Computed values

When Ru2Si in P63/mmc is calculated with PBEsol, the ΔEf is -0.2 eV/atom.